DFT results

## BaMgCu (P4/nmm)
MS2 results
electronic DOS in a window of about ±0.2 eV centered on the Fermi energy: 0.771 states/eV per atom

## Co3Cu5 (P4/mmm)
GGA-PBEsol results
mass density: 9.332 g/cm^3
mean distance to the closest neighbouring atom: 2.445 Å
lattice constant a: 2.445 Å
mean distance d_avg of the 12 nearest atoms from the Cu site: 2.501 Å

## Ba2TlPCl2 (P-6m2), uniaxial strain ∥ [1-100]: -0.75%
rev-vdW-DF2 results
strain-induced change in total energy: 0.187 meV per atom
uniaxial stress (tension positive): -0.234 GPa

## NaCaTlSi (F-43m)
rev-vdW-DF2 results
remark: without LO-TO splitting
top zone-centre optical mode: 182 cm⁻¹

## Ca2LiIn3Al4 (P-4m2)
r²SCAN+rVV10 results
ΔHf: -0.3 eV/atom

## AgLi2PSe4 (I-42m)
vdW-DF3-opt1 results
V/N: 23 Å^3/atom

## La3Rh2CdGa2 (Amm2)
PET-OMAD-S (machine-learned potential) results
ΔHf: -0.7 eV/atom

## CH3N3O2Se (P-1), at 2 GPa
rVV10 results
V/N: 11 Å^3/atom

## Hg3S2Se (R3m)
MACE-MPA-0 (machine-learned potential) results
lowest ω_opt(Γ) (< 0 if imaginary): 21.99 cm⁻¹

## NaAlAsH (P63mc)
r2SCAN meta-GGA results
bulk modulus B: 40 GPa

## Y2Pt6Al (C2/m), -1.5% (001) biaxial strain
r2SCAN meta-GGA results
calculated electronic band gap: 0.0 eV

## Ta3B4 (Immm), +1.2% (001) biaxial strain
GGA-PBEsol results
electronic DOS in a window of about ±0.2 eV centered on the Fermi energy: 0.273 states/eV per atom
strain-induced change in total energy: 5.471 meV per atom
⟨σ∥⟩ (tension positive): 7.576 GPa

## Cd7In3O2 (Cmmm)
r2SCAN meta-GGA results
V/N: 22 Å^3/atom

## Cu3Ga2Sb (P4/mmm)
DFT-LDA results
ΔHf: 0.2 eV/atom

## GaSb (Pa-3), +1.6% equibiaxial strain in (111), other strain components zero
MS1 results
electronic DOS in a window of about ±0.4 eV centered on the Fermi energy: 0.180 states/eV per atom

## Ga2Al2NAs3 (P-4m2)
HSE06+BSE results
median optical transition energy E_med: 4.491 eV

## CS2 (P4_2/mnm), P = 0.5 GPa
HSE06+D3 results
lowest ω_opt(Γ) (< 0 if imaginary): 46.87 cm⁻¹

## Hf2CrZn (P4/mmm)
r2SCAN meta-GGA results
electronic DOS in a window of about ±0.2 eV centered on the Fermi energy: 0.989 states/eV per atom
average Fermi velocity: 2.996 10⁵ m/s
Voigt–Reuss–Hill shear modulus: 50.16 GPa
E_Hill: 133.3 GPa
c11: 211.2 GPa
c12: 100.8 GPa

## Ag4SeO5 (I4/m)
GGA-PBEsol results
V/N: 12 Å^3/atom

## Kr (Fm-3m), +3% (111) biaxial strain
r²SCAN+D3(BJ) results
hole conductivity effective mass (directional harmonic mean): 2.139 m_e
strain-induced change in total energy: 1.629 meV per atom
⟨σ∥⟩ (tension positive): 0.167 GPa

## Sc2Se2S (R3m)
r²SCAN+rVV10 results
lowest ω_opt(Γ) (< 0 if imaginary): 76.17 cm⁻¹

## NiAu2 (Cmmm)
SCAN+rVV10 results
calculated electronic band gap: 0.0 eV

## CaPb2Te3 (Immm), on the lattice of CaSn2Te3
r2SCAN meta-GGA results
mean distance to the closest neighbouring atom: 3.176 Å
mean distance d_avg of the 6 nearest atoms from the Pb site: 3.212 Å

## Pb3CdSe4 (P4/mmm), +1% (100) biaxial strain
r2SCAN meta-GGA results
V/N: 28 Å^3/atom